| Formula | Space group | System | Method | Result |
|---|---|---|---|---|
| AlNaTe₂ | I4/mcm, #140 | biaxial ε_∥ = -1.5%, (001) plane | PET-OMAD-S (machine-learned potential) | average volume per atom 27.3 Å3/atom |
| Al₂Nb₃TiC₂ | P3m1, #156 | - | PBE | electronic DOS in a window of about ±0.2 eV centered on the Fermi energy 0.381 states/eV per atom |